DFT results

Calculations on Ni3CuGe3Si (Pm) with r2SCAN+rVV10 yield a formation energy of -0.20 eV atom⁻¹.